Calculated properties

Task: estimate the r²SCAN+rVV10 result for C15H12Ag2N4O6S [P-1, #2].
Answer: mean Ag Bader volume 19.4 Å³, mean C Bader volume 10.5 Å³, mean O Bader volume 14.9 Å³, mean N Bader volume 9.3 Å³, mean H Bader volume 5.9 Å³ and mean S Bader volume 17.6 Å³

Task: estimate the r²SCAN result for Pd14CuSi [Amm2, #38].
Answer: mean Pd Bader volume 15.2 Å³, mean Cu Bader volume 10.8 Å³ and mean Si Bader volume 10.8 Å³

Task: estimate the r²SCAN result for MgIr2Al2 [P4/mbm].
Answer: mean Mg Bader volume 6.2 Å³, mean Ir Bader volume 29.3 Å³ and mean Al Bader volume 5.4 Å³

Q: What does r²SCAN give for CsSmP4O12 [P21/c]?
A: The mean Cs Bader volume is 35.2 Å³, the mean Sm Bader volume is 14.8 Å³, the mean P Bader volume is 2.9 Å³ and the mean O Bader volume is 15.7 Å³.

Task: estimate the r²SCAN result for ScTiPt2Cu2Al2 [P-4m2, #115].
Answer: mean Sc Bader volume 9.9 Å³, mean Ti Bader volume 9.3 Å³, mean Pt Bader volume 26.8 Å³, mean Cu Bader volume 15.1 Å³ and mean Al Bader volume 7.9 Å³

Q: What does r²SCAN+rVV10 give for C20H12CuN2O4 [P21/c, #14]?
A: The mean N Bader volume is 12.5 Å³, the mean H Bader volume is 6.0 Å³, the mean Cu Bader volume is 11.1 Å³, the mean C Bader volume is 10.1 Å³ and the mean O Bader volume is 15.5 Å³.

Task: estimate the r²SCAN+rVV10 result for BaZnSn2Se6 [C2/c, #15].
Answer: mean Ba Bader volume 28.5 Å³, mean Zn Bader volume 15.1 Å³, mean Sn Bader volume 21.0 Å³ and mean Se Bader volume 35.0 Å³

Task: estimate the r²SCAN result for VMo4Al [C2/m].
Answer: mean V Bader volume 11.0 Å³, mean Mo Bader volume 17.3 Å³ and mean Al Bader volume 10.3 Å³

Q: What does r²SCAN give for Eu2VO4(SO4) [I-4m2, #119]?
A: The mean Eu Bader volume is 16.0 Å³, the mean V Bader volume is 7.5 Å³, the mean S Bader volume is 3.4 Å³ and the mean O Bader volume is 15.6 Å³.

Task: estimate the r²SCAN result for SrRhNpO6 [P-31c].
Answer: mean Sr Bader volume 17.8 Å³, mean Rh Bader volume 11.6 Å³, mean Np Bader volume 13.4 Å³ and mean O Bader volume 15.0 Å³

Q: What does r²SCAN+rVV10 give for KNaAgCl3 [P21/m, #11]?
A: The mean K Bader volume is 20.9 Å³, the mean Na Bader volume is 9.1 Å³, the mean Ag Bader volume is 20.5 Å³ and the mean Cl Bader volume is 32.8 Å³.

Task: estimate the r²SCAN result for Lu6Cu23 [Fm-3m, #225].
Answer: mean Lu Bader volume 16.1 Å³ and mean Cu Bader volume 14.1 Å³

Task: estimate the r²SCAN result for La2Rh4Ge3 [Cmce, #64].
Answer: mean La Bader volume 19.9 Å³, mean Rh Bader volume 18.8 Å³ and mean Ge Bader volume 16.0 Å³

Task: estimate the r²SCAN+rVV10 result for Ba3Au4Bi4 [Immm, #71].
Answer: mean Ba Bader volume 29.1 Å³, mean Au Bader volume 30.2 Å³ and mean Bi Bader volume 33.7 Å³

Q: What does r²SCAN give for Sc6Ni5Ir [Cmmm]?
A: The mean Sc Bader volume is 10.6 Å³, the mean Ni Bader volume is 19.9 Å³ and the mean Ir Bader volume is 26.4 Å³.

Task: estimate the r²SCAN result for RbLa(NH2)4 [C2/c, #15].
Answer: mean Rb Bader volume 28.9 Å³, mean La Bader volume 20.6 Å³, mean N Bader volume 20.6 Å³ and mean H Bader volume 5.7 Å³

Task: estimate the r²SCAN result for Sc(SO4)(OH) [C2/c].
Answer: mean Sc Bader volume 8.4 Å³, mean H Bader volume 2.1 Å³, mean S Bader volume 3.4 Å³ and mean O Bader volume 16.1 Å³

Task: estimate the r²SCAN result for AgGa8Al5 [I-4, #82].
Answer: mean Ag Bader volume 21.3 Å³, mean Ga Bader volume 21.0 Å³ and mean Al Bader volume 13.3 Å³

Q: What does r²SCAN give for Rh6PdPt [P4/mmm, #123]?
A: The mean Rh Bader volume is 13.8 Å³, the mean Pd Bader volume is 14.0 Å³ and the mean Pt Bader volume is 15.6 Å³.

Task: estimate the r²SCAN result for Zn5Ga [Cmmm, #65].
Answer: mean Zn Bader volume 14.5 Å³ and mean Ga Bader volume 16.6 Å³

Q: What does r²SCAN+rVV10 give for C12H8Ag2FeN8 [C2/c]?
A: The mean Ag Bader volume is 21.3 Å³, the mean Fe Bader volume is 7.7 Å³, the mean C Bader volume is 10.7 Å³, the mean N Bader volume is 14.9 Å³ and the mean H Bader volume is 6.1 Å³.

Q: What does r²SCAN+rVV10 give for Sr2HgSb2 [Cmc21, #36]?
A: The mean Sr Bader volume is 21.3 Å³, the mean Hg Bader volume is 29.7 Å³ and the mean Sb Bader volume is 46.6 Å³.

Q: What does r²SCAN give for K3Gd(PO4)2 [P21/m, #11]?
A: The mean K Bader volume is 18.0 Å³, the mean Gd Bader volume is 14.3 Å³, the mean P Bader volume is 2.8 Å³ and the mean O Bader volume is 15.4 Å³.

Task: estimate the r²SCAN result for Ba2PtAuIn4 [Amm2, #38].
Answer: mean Ba Bader volume 28.8 Å³, mean Pt Bader volume 28.2 Å³, mean Au Bader volume 28.4 Å³ and mean In Bader volume 27.4 Å³